Computed values

| formula | symmetry | system | method | remark | substitution energy E_sub [eV] |
|---|---|---|---|---|---|
| Cu₅Sb | C2/m | Pb(Sb) center, substitution level 1/6 | PET-OMAD-S (machine-learned potential) | - | 0.7 |
| ZrNiGe | P4/nmm | Bi(Ge) center, substitution level 1/8 | SevenNet-l3i5 (machine-learned potential) | - | 1.9 |
| AgHgSBr | Pmma | P(S) center, substitution level 1/8 | LDA | doubtful: it includes the strain energy of another functional's geometry | 1.4 |
| Ta₄Pt | I4/m | Pd(Pt) center, substitution level 1/5 | r2SCAN | - | 1.0 |
| Ti2Rh | I4/mmm | Cu substituting for Ti, 1 in 18 | HSE06 | - | 1.8 |
| Sc₆As₅Te | C2/m | Ga(Sc) center (site 2 of 2), substitution level 1/18 | HSE06 | doubtful: it includes the strain energy of another functional's geometry | 3.8 |
| ZrNi₆Si₄ | P6̄m2 | Sn(Si) center (6-fold site), substitution level 1/12 | LDA | doubtful: it includes the strain energy of another functional's geometry | 1.9 |
| Hf4Pd | I4/mmm | Nb substituting for Hf (13-fold site), 1 in 20 | r2SCAN | - | 0.6 |
| In₃NP₂ | I4̄m2 | S(P) center, substitution level 1/10 | LDA | doubtful: it includes the strain energy of another functional's geometry | -0.8 |
| Mg₃NbIr₄ | P4/mmm | Pb(Mg) center (site 3 of 3), substitution level 1/12 | HSE06 | - | 1.3 |
| MgCeNi₄ | F4̄3m | Cu(Ni) center, substitution level 1/32 | SevenNet-l3i5 (machine-learned potential) | - | 0.4 |
| high-pressure clinoenstatite (magnesium metasilicate) | - | C(O) center (4-fold site), substitution level 1/24 | r2SCAN+D3(BJ) | doubtful: it includes the strain energy of another functional's geometry | 9.2 |
| WMo3S2Te6 | Pm | Bi substituting for Mo (site 3 of 3), 1 in 6 | r2SCAN+SOC | doubtful: it includes the strain energy of another functional's geometry | 2.6 |
| Zr₃Te₂ | I4/mmm | Br(Te) center, substitution level 1/10 | rVV10 | - | -0.3 |
| Ti₄MoC₄N | R3̄m | S(N) center, substitution level 1/4 | r2SCAN-L | doubtful: it includes the strain energy of another functional's geometry | 2.4 |
| RbK₂P | Fm3̄m | Bi(P) center, substitution level 1/8 | HSE06 | - | -0.7 |
| HgZn₂Se₃ | P3m1 | Fe(Zn) center (site 4 of 4), substitution level 1/12 | HSE06 | doubtful: it includes the strain energy of another functional's geometry | 1.0 |
| In₂SeS | P3m1 | As(Se) center (site 2 of 3), substitution level 1/9 | rVV10 | doubtful | 1.6 |
| stannite-type copper zinc germanium selenide | - | Ga(Zn) center, substitution level 1/4 | LDA | doubtful: it includes the strain energy of another functional's geometry | 0.5 |
| Cd6S5Se | P2/m | Te substituting for Se, 1 in 4 | r2SCAN | - | 0.9 |
| HfSiC₂ | P6₃mc | Sn(Si) center (site 2 of 2), substitution level 1/12 | SevenNet-l3i5 (machine-learned potential) | - | 1.4 |
| BaAg₄As₂ | P4₂/mnm | Si(As) center, substitution level 1/8 | PBEsol | - | 0.7 |
| Cd₈S₄SeTe₃ | Pm | As(S) center (site 2 of 4), substitution level 1/8 | optB86b-vdW | doubtful: it includes the strain energy of another functional's geometry | 1.9 |
| Sc₃Bi₂Se | C2/m | Mo(Bi) center (site 2 of 3), substitution level 1/12 | r2SCAN-L | doubtful: it includes the strain energy of another functional's geometry | 2.4 |